Computed values

With optB86b-vdW on r2SCAN geometries, we obtain for diffusion of interstitial Na in Ti₂N in P4₂/mnm (remark: not checked against measurements) a migration energy along [001] of 0.08 eV, a migration barrier in all three dimensions of 2.50 eV and a solution energy at the highest saddle point, relative to bulk Na of 5.94 eV.
Calculations on diffusion of the interstitial H along the Σ5 (001) twist grain boundary in diamond-cubic Si (charge +1) with DD-PBE0 (remark: not checked against measurements; no finite-size charge correction) yield a migration energy along [310] of 1.15 eV, a migration energy along [1̄30] of 0.92 eV and a migration barrier along the easiest direction, referenced to bulk of 0.46 eV.
Calculations on diffusion of interstitial Mg in TaN in P6̄2m with optB86b-vdW on r2SCAN geometries (remark: not checked against measurements) yield a migration energy along [001] of 0.83 eV and a migration barrier in all three dimensions of 0.94 eV.
Calculations on diffusion of the interstitial O along the coincidence interface of tetragonal MoSi2(110) with TiN(001) (6:12 supercell match, relative rotation 1.7°, with the strain (2.7% and -3.8%) applied to TiN) with GGA-PBEsol (remark: the same calculation in r2SCAN missed its lab check; an idealized interface) yield a migration energy along [1̄11] of 0.92 eV, a migration activation energy in-plane, at right angles to [1̄11] of 0.92 eV, a migration barrier along the easiest direction, referenced to bulk of 0.05 eV and a migration barrier in the easiest direction minus the bulk's, plus the segregation energy of -3.11 eV.
Calculations on Ag migration by the interstitial mechanism in HfB2 in P6/mmm with RPBE on r2SCAN geometries (remark: not checked against measurements; a lower path may be missing) yield a barrier to migration parallel to the (001) plane of 3.99 eV, an Em (3D), upper bound of 4.19 eV and a diffusion barrier between interstitial sites, excluding paths that rest on a host atom's site of 0.18 eV.
Calculations on Be migration by the vacancy mechanism in WSi2 in I4/mmm (on Si's site, paired with a vacancy of Si) with optB86b-vdW on r2SCAN geometries (remark: not checked against measurements; activation energies built on it missed their lab check) yield a barrier to migration parallel to the (001) plane of 0.63 eV, an Em (3D), upper bound of 1.40 eV and a maximum saddle-point energy of the dopant-moving jumps, with the lowest dopant–vacancy pair as zero of 0.63 eV.
With r²SCAN, we obtain for Zr diffusion by exchange with a vacancy in Nb₄N₃ in I4/mmm (substitutional on the Nb site, paired with V_Nb) (remark: not checked against measurements; activation energies built on it missed their lab check) a barrier to migration parallel to the (001) plane of 4.07 eV, an Em (3D), upper bound of 4.45 eV and a maximum saddle-point energy of the dopant-moving jumps, with the lowest dopant–vacancy pair as zero of 3.01 eV.
Calculations on Hf diffusion by exchange with a vacancy in W₂C in P3̄1m (substitutional on the W site, paired with V_W) with r²SCAN (remark: not checked against measurements; activation energies built on it missed their lab check) yield a barrier to migration parallel to the (001) plane of 3.06 eV, an Em (3D), upper bound of 3.24 eV and a maximum saddle-point energy of the dopant-moving jumps, with the lowest dopant–vacancy pair as zero of 2.84 eV.
With r²SCAN, we obtain for Mg migration by the interstitial mechanism in TiAlN2 in I41/amd (an ordered alloy) (remark: not checked against measurements; a lower, disordered structure isn't counted) a migration energy along [001] of 1.55 eV, a migration barrier in all three dimensions of 1.57 eV, a solution energy at the highest saddle point, relative to bulk Mg of 10.11 eV, an energy cost of the true interstitial over the most stable form, where it replaces a host atom on its site of 1.20 eV and a diffusion barrier between interstitial sites, excluding paths that rest on a host atom's site of 0.35 eV.
Calculations on Fe diffusion by exchange with a vacancy in Re in P6₃/mmc (substitutional on the Re site, paired with V_Re) with r²SCAN (remark: not checked against measurements) yield a migration barrier in all three dimensions of 1.61 eV, a maximum saddle-point energy of the dopant-moving jumps, with the lowest dopant–vacancy pair as zero of 1.27 eV and a solute–vacancy binding energy (positive = attractive) of 0.11 eV.
With RPBE on r2SCAN geometries, we obtain for Cu diffusion by exchange with a vacancy in Ru₂Al₃ in I4/mmm (substitutional on the Al site, paired with V_Al) (remark: not checked against measurements; an upper bound; activation energies built on it missed their lab check) a barrier to migration parallel to the (001) plane of 0.76 eV, an Em (3D), upper bound of 2.26 eV and a maximum saddle-point energy of the dopant-moving jumps, with the lowest dopant–vacancy pair as zero of 0.29 eV.
Calculations on Ga migration by the vacancy mechanism in IrO2 in P42/mnm (on Ir's site, paired with a vacancy of Ir) with r²SCAN (remark: not checked against measurements; activation energies built on it missed their lab check) yield a migration barrier in all three dimensions of 4.82 eV and a maximum saddle-point energy of the dopant-moving jumps, with the lowest dopant–vacancy pair as zero of 3.17 eV.
Calculations on diffusion of the pair of substitutional Ta and a vacancy on Si sites along the (114)[1-10] symmetric tilt grain boundary in C11b MoSi2 with GGA-PBEsol (remark: not checked against measurements) yield a migration energy along [221̄] of 5.25 eV.
Calculations on Ir diffusion by exchange with a vacancy in CuAl₂ in I4/mcm (begun from Ir on an Al site and an Al vacancy, lowest pair configuration with Ir relocated to an Cu site) with optB86b-vdW on r2SCAN geometries (remark: not checked against measurements; a lower, disordered structure isn't counted; activation energies built on it missed their lab check) yield a migration barrier in all three dimensions of 1.09 eV and a maximum saddle-point energy of the dopant-moving jumps, with the lowest dopant–vacancy pair as zero of 1.09 eV.
Calculations on Bi migration by the vacancy mechanism in TiSi2 in Fddd (on Si's site, paired with a vacancy of Si, axes a < b < c) with RPBE on r2SCAN geometries (remark: not checked against measurements; activation energies built on it missed their lab check) yield a barrier to migration parallel to the (001) plane of 1.17 eV, an Em (3D), upper bound of 1.22 eV and a maximum saddle-point energy of the dopant-moving jumps, with the lowest dopant–vacancy pair as zero of 0.81 eV.
With r²SCAN, we obtain for diffusion of interstitial Ni in c-In₂O₃ (path: the lowest for long-range travel, charge +2) (remark: not checked against measurements) a migration barrier Em of 1.23 eV and a pressure derivative of the migration barrier, dE_m/dP of 6.8 Å^3.
With r²SCAN, we obtain for Li migration by the interstitial mechanism in NbN in P-6m2 (remark: not checked against measurements) a migration barrier in all three dimensions of 5.01 eV and a solution energy at the highest saddle point, relative to bulk Li of 7.59 eV.
With r²SCAN, we obtain for diffusion of the pair of substitutional Cu and a vacancy on Si sites along the Σ11 (113)[1-10] symmetric tilt grain boundary in fluorite NiSi2 (remark: not checked against measurements) a migration energy along [11̄0] of 1.34 eV, a migration energy along [332̄] of 2.07 eV, a migration barrier along the easiest direction, referenced to bulk of -0.30 eV and a migration barrier in the easiest direction minus the bulk's, plus the segregation energy of 0.09 eV.
With RPBE, we obtain for diffusion of the pair of substitutional S and a vacancy on Si sites along the coincidence interface of tetragonal WSi2(110) with N-terminated TiN(111) (4:9 supercell match, relative rotation 0.2°, with the strain (1.2% and 0.4%) applied to TiN) (remark: the same calculation in r2SCAN missed its lab check; an idealized interface) a migration energy along [1̄11] of 2.14 eV, a migration activation energy in-plane, at right angles to [1̄11] of 2.14 eV, a migration barrier along the easiest direction, referenced to bulk of 0.97 eV and a migration barrier in the easiest direction minus the bulk's, plus the segregation energy of -0.57 eV.
With optB86b-vdW on r2SCAN geometries, we obtain for diffusion of interstitial Ge in Ti₃SiC₂ in P6₃/mmc (remark: not checked against measurements) a barrier to migration parallel to the (001) plane of 0.59 eV, an Em (3D), upper bound of 9.28 eV and a solution energy at the highest saddle point, relative to bulk Ge of 1.69 eV.
Calculations on O-vacancy hopping along the (101) twin boundary in monoclinic HfO₂ (charge 0) with GGA-PBEsol (remark: the same calculation in r2SCAN missed its lab check; not relaxed in its magnetic state; a lower path may exist) yield a migration energy along [010] of 2.63 eV, a migration barrier along the easiest direction, referenced to bulk of 0.85 eV and a migration barrier in the easiest direction minus the bulk's, plus the segregation energy of 0.10 eV.
With r²SCAN, we obtain for diffusion of interstitial Ag in Ti₂AlN in P6₃/mmc (remark: not checked against measurements) a barrier to migration parallel to the (001) plane of 0.17 eV, an Em (3D), upper bound of 9.88 eV and a solution energy at the highest saddle point, relative to bulk Ag of 2.70 eV.
Calculations on Cr diffusion by exchange with a vacancy in MoC in P6̄m2 (substitutional on the Mo site, paired with V_Mo) with r²SCAN (remark: not checked against measurements; activation energies built on it missed their lab check) yield a barrier to migration parallel to the (001) plane of 2.94 eV, an Em (3D), upper bound of 3.35 eV and a maximum saddle-point energy of the dopant-moving jumps, with the lowest dopant–vacancy pair as zero of 2.39 eV.
Calculations on K migration by the vacancy mechanism in RhAl in Pm-3m (on Al's site, paired with a vacancy of Al) with r²SCAN (remark: not checked against measurements; an upper bound; activation energies built on it missed their lab check) yield a migration barrier in all three dimensions of 2.02 eV and a maximum saddle-point energy of the dopant-moving jumps, with the lowest dopant–vacancy pair as zero of 0.55 eV.